| formula | space group | method | resistivity at 300 K [μΩ cm] |
|---|---|---|---|
| L12 Rh<sub>3</sub>Ti | - | r²SCAN | 12.0 |
| Hf2V2C3 | C2/m | r²SCAN | 24.6 |